Computed values

| crystal | space group | system | experiment | functional | remark | result |
|---|---|---|---|---|---|---|
| tetragonal HgBa2CuO4 (mercury barium copper oxide) | #123 | +3% biaxial strain in the (001) plane | - | LDA | without LO-TO splitting | highest optical phonon frequency at Γ 625 1/cm |
| cubic Li2CuSb (lithium copper antimonide) | #216 | +2% biaxial strain in the (001) plane | - | WC | - | lowest q = 0 optical phonon frequency ν_opt (minus sign if imaginary) 131.8 1/cm |
| D019 GaTi3 | - | +0.75% uniaxial strain along [11-20] | - | r2SCAN | - | E_strained − E_unstrained 0.260 meV/atom; axial stress under uniaxial loading (tensile positive) 0.850 GPa |
| trigonal V2CN | #164 | spins ferromagnetic | - | PBE | doubtful: it includes the strain energy of another functional's geometry | E_form -0.60 eV/atom |
| tetragonal ZrCr4N5 (zirconium chromium nitride) | #139 | - | - | PET-OMat-S (machine-learned potential) | - | bulk modulus 183 GPa |
| tetragonal NaCuSnN2 (sodium copper tin nitride) | #115 | - | - | PET-MAD-S 1.6 (machine-learned potential) | - | E_form 0.31 eV/atom |
| HfVSSe3 | P3m1 | - | - | PET-OMat-S (machine-learned potential) | doubtful: it includes the strain energy of another functional's geometry | E_form -1.01 eV/atom |
| rhombohedral KSnS2 (potassium tin sulfide) | #166 | +3% uniaxial strain along [0001], other dimensions held | - | PBEsol | - | average nearest-neighbor distance 2.857 Å; shortest K–X distance (X in the first shell) 3.218 Å; distance from potassium to the furthest atom in its first coordination sphere 3.218 Å |
| ordered W0.5Mo0.5S2 | - | 2D sheet | - | HSE06@PBE | - | calculated band gap 2.26 eV |
| Mg5HgSTe2Se3 | Cm | - | - | PBEsol | - | average electron effective mass 0.15 m₀ |
| Al2SeS | - | sheet | - | PBEsol | doubtful | ionization energy 6.08 eV |
| SiGe | R3m | - | - | GW (G0W0@PBE) | - | calculated Eg^dir 0.905 eV |
| La2YScO6 | Pm | - | - | PBE | - | a 6.348 Å; b-axis lattice constant 4.040 Å; density 4.993 g/cm^3; average nearest-neighbor distance 2.155 Å; β angle of the conventional unit cell 105.6 deg |
| orthorhombic ordered ZrSi0.5Ge0.5 | #31 | - | - | LDA | - | DOS near EF (about ±0.2 eV) 0.237 states/eV per atom |
| orthorhombic W2C (tungsten carbide) | #60 | - | W2C (hexagonal): formation enthalpy = -26.4 kJ/mol, or -0.0912 eV/atom (298 K) | PBE | - | E_form -0.07 eV/atom |
| ZrTiO4 | I-4m2 | - | - | PBE | - | mean atomic volume 13.1 Å3/atom |